Simulation summary

Formula & System & Theory & Remark & Result \\
\hline
clean (110) facet of Mo & MoO2Cl2 adsorbed on a full inhibitor layer of methanethiol (bound by MeSH → CH3S* + ½ H2; 7.8 per nm²), in-plane cell area 1.54 nm² & transition-state theory on rev-vdW-DF2//r²SCAN+rVV10 & not checked against measurements; the adsorbed precursor is ionized, so this holds only at about one per cell; with estimated vibrations & Arrhenius activation energy of molecular desorption at 400 °C 0.84 eV; common logarithm of k$_{des}$ in s⁻¹ for the molecularly adsorbed species leaving intact at 250 °C 8.3; common logarithm of k$_{des}$ in s⁻¹ for the molecularly adsorbed species leaving intact at 400 °C 10.2; common logarithm of k$_{des}$ in s⁻¹ for the molecularly adsorbed species leaving intact at 550 °C 11.3 \\
amorphous SiO2 with 4.1 OH per nm² & Mo(C6H6)2 adsorbed on a full inhibitor layer of acetic acid (bound by AcOH + OH* → C2H3O2* + H2O; 3.4 per nm²), less one molecule per cell,, 1.45 nm² cell & transition-state theory on rev-vdW-DF2//r²SCAN+rVV10 & not checked against measurements; a structure isn't fully relaxed; one patch of a glass that a learned potential made; the slab has a lower form; with estimated vibrations & Arrhenius activation energy of molecular desorption at 250 °C 0.39 eV; common logarithm of k$_{des}$ in s⁻¹ for the molecularly adsorbed species leaving intact at 150 °C 11.8; common logarithm of k$_{des}$ in s⁻¹ for the molecularly adsorbed species leaving intact at 250 °C 12.7 \\
a-Si$_3$N$_4$ with an areal density of 4.3 per nm² for NH$_2$ and 4.3 per nm² for NH & tetrakis(dimethylamido)hafnium adsorbed on a full inhibitor layer of benzotriazole (bound by benzotriazole + NH2* → C6H4N3* + NH3; 3.4 per nm²), less one molecule per cell,, in-plane cell area 1.16 nm² & transition-state theory on r²SCAN+rVV10 & not checked against measurements; one patch of a glass that a learned potential made; the slab has a lower form; with estimated vibrations & Arrhenius activation energy of molecular desorption at 250 °C 0.94 eV; log₁₀ of the Arrhenius prefactor for desorption of the intact molecule, in s⁻¹, at 250 °C 19.1; common logarithm of k$_{des}$ in s⁻¹ for the molecularly adsorbed species leaving intact at 150 °C 7.9; common logarithm of k$_{des}$ in s⁻¹ for the molecularly adsorbed species leaving intact at 250 °C 10.1; common logarithm of k$_{des}$ in s⁻¹ for the molecularly adsorbed species leaving intact at 350 °C 11.5 \\
clean (0001) facet of Ru & HfCl4 adsorbed on a full inhibitor layer of acetic acid (bound by AcOH → C2H3O2* + ½ H2; 7.6 per nm²), less one molecule per cell,, in-plane cell area 1.57 nm² & transition-state theory on rev-vdW-DF2//r²SCAN+rVV10 & not checked against measurements; the inhibitors move aside, over an unknown barrier; with estimated vibrations & Arrhenius activation energy of molecular desorption at 250 °C 0.76 eV; common logarithm of k$_{des}$ in s⁻¹ for the molecularly adsorbed species leaving intact at 150 °C 8.6; common logarithm of k$_{des}$ in s⁻¹ for the molecularly adsorbed species leaving intact at 250 °C 10.3; common logarithm of k$_{des}$ in s⁻¹ for the molecularly adsorbed species leaving intact at 350 °C 11.5 \\
bare TiN(100) surface & 1,2,4-triazole adsorbed, in-plane cell area 1.16 nm² & transition-state theory on r²SCAN+rVV10 & not checked against measurements & Arrhenius activation energy of molecular desorption at 250 °C 1.04 eV; log₁₀ of the Arrhenius prefactor for desorption of the intact molecule, in s⁻¹, at 250 °C 16.9; common logarithm of k$_{des}$ in s⁻¹ for the molecularly adsorbed species leaving intact at 150 °C 4.4; common logarithm of k$_{des}$ in s⁻¹ for the molecularly adsorbed species leaving intact at 250 °C 6.8; common logarithm of k$_{des}$ in s⁻¹ for the molecularly adsorbed species leaving intact at 350 °C 8.4; common logarithm of k$_{des}$ in s⁻¹ for the molecularly adsorbed species leaving intact at 450 °C 9.5 \\
amorphous Al$_2$O$_3$ with 7.2 OH/nm² & bis(tert-butylimido)bis(dimethylamido)molybdenum adsorbed on a full inhibitor layer of (dimethylamino)trimethylsilane (bound by SiMe3(NMe2) + H* → SiC3H9* + C2H7N; 2.7 per nm²), less one molecule per cell,, in-plane cell area 1.11 nm² & transition-state theory on r²SCAN+rVV10 & not checked against measurements; crowded by its periodic images; one patch of a glass that a learned potential made; the slab has a lower form; with estimated vibrations & Arrhenius activation energy of molecular desorption at 250 °C 1.00 eV; log₁₀ of the Arrhenius prefactor for desorption of the intact molecule, in s⁻¹, at 250 °C 19.7; common logarithm of k$_{des}$ in s⁻¹ for the molecularly adsorbed species leaving intact at 150 °C 7.8; common logarithm of k$_{des}$ in s⁻¹ for the molecularly adsorbed species leaving intact at 250 °C 10.1; common logarithm of k$_{des}$ in s⁻¹ for the molecularly adsorbed species leaving intact at 350 °C 11.6 \\
clean (110) facet of W & AlCl3 adsorbed on a full inhibitor layer of butanethiol (bound by BuSH → C4H9* + S* + ½ H2; 2.7 per nm²), less one molecule per cell,, in-plane cell area 1.48 nm² & transition-state theory on r²SCAN+rVV10 & not checked against measurements; with estimated vibrations & Arrhenius activation energy of molecular desorption at 250 °C 2.44 eV; log₁₀ of the Arrhenius prefactor for desorption of the intact molecule, in s⁻¹, at 250 °C 16.7; common logarithm of k$_{des}$ in s⁻¹ for the molecularly adsorbed species leaving intact at 150 °C -12.4; common logarithm of k$_{des}$ in s⁻¹ for the molecularly adsorbed species leaving intact at 250 °C -6.8; common logarithm of k$_{des}$ in s⁻¹ for the molecularly adsorbed species leaving intact at 350 °C -3.0 \\
bare TiSi$_2$(001) in the C54 phase & bis(cyclopentadienyl)dimethylhafnium adsorbed, in-plane cell area 1.57 nm² & transition-state theory on optB88-vdW//r²SCAN+rVV10 & not checked against measurements; a lower, reacted state exists; the slab has a lower form & Arrhenius activation energy of molecular desorption at 250 °C 1.35 eV; common logarithm of k$_{des}$ in s⁻¹ for the molecularly adsorbed species leaving intact at 150 °C 1.7; common logarithm of k$_{des}$ in s⁻¹ for the molecularly adsorbed species leaving intact at 250 °C 4.8; common logarithm of k$_{des}$ in s⁻¹ for the molecularly adsorbed species leaving intact at 350 °C 6.9; common logarithm of k$_{des}$ in s⁻¹ for the molecularly adsorbed species leaving intact at 450 °C 8.4 \\
clean (0001) facet of Co & MoO2Cl2 adsorbed on a full inhibitor layer of aniline (bound by aniline → C6H6N* + ½ H2; 2.0 per nm²), in-plane cell area 1.47 nm² & transition-state theory on rev-vdW-DF2//r²SCAN+rVV10 & not checked against measurements; the inhibitors move aside, over an unknown barrier; with estimated vibrations & Arrhenius activation energy of molecular desorption at 400 °C 1.23 eV; common logarithm of k$_{des}$ in s⁻¹ for the molecularly adsorbed species leaving intact at 250 °C 5.4; common logarithm of k$_{des}$ in s⁻¹ for the molecularly adsorbed species leaving intact at 400 °C 8.0; common logarithm of k$_{des}$ in s⁻¹ for the molecularly adsorbed species leaving intact at 550 °C 9.7 \\
clean (111) facet of Cu & bis(cyclopentadienyl)ruthenium adsorbed on a full inhibitor layer of aniline (bound by aniline → C6H6N* + ½ H2; 5.4 per nm²), in-plane cell area 1.48 nm² & transition-state theory on optB88-vdW//r²SCAN+rVV10 & not checked against measurements; with estimated vibrations & Arrhenius activation energy of molecular desorption at 250 °C 0.46 eV; common logarithm of k$_{des}$ in s⁻¹ for the molecularly adsorbed species leaving intact at 150 °C 10.8; common logarithm of k$_{des}$ in s⁻¹ for the molecularly adsorbed species leaving intact at 250 °C 11.9; common logarithm of k$_{des}$ in s⁻¹ for the molecularly adsorbed species leaving intact at 350 °C 12.6 \\
amorphous HfO$_2$ with 6.7 OH/nm² & tetrakis(dimethylamido)hafnium adsorbed on a full inhibitor layer of aniline (bound by aniline + OH* → C6H6N* + H2O; 4.2 per nm²), less one molecule per cell,, in-plane cell area 1.19 nm² & transition-state theory on ωB97M-V//r²SCAN+rVV10 & not checked against measurements; one patch of a glass that a learned potential made; with estimated vibrations & Arrhenius activation energy of molecular desorption at 250 °C 0.99 eV; common logarithm of k$_{des}$ in s⁻¹ for the molecularly adsorbed species leaving intact at 150 °C 7.3; common logarithm of k$_{des}$ in s⁻¹ for the molecularly adsorbed species leaving intact at 250 °C 9.6; common logarithm of k$_{des}$ in s⁻¹ for the molecularly adsorbed species leaving intact at 350 °C 11.1 \\
Cu native-oxide surrogate, Cu$_2$O(100) with 5.6 bridging OH per square nanometer & trimethoxy(propyl)silane adsorbed, in-plane cell area 1.43 nm² & transition-state theory on r²SCAN+rVV10 & not checked against measurements & Arrhenius activation energy of molecular desorption at 250 °C 1.03 eV; log₁₀ of the Arrhenius prefactor for desorption of the intact molecule, in s⁻¹, at 250 °C 19.4; common logarithm of k$_{des}$ in s⁻¹ for the molecularly adsorbed species leaving intact at 150 °C 7.1; common logarithm of k$_{des}$ in s⁻¹ for the molecularly adsorbed species leaving intact at 250 °C 9.5; common logarithm of k$_{des}$ in s⁻¹ for the molecularly adsorbed species leaving intact at 350 °C 11.1; common logarithm of k$_{des}$ in s⁻¹ for the molecularly adsorbed species leaving intact at 450 °C 12.2 \\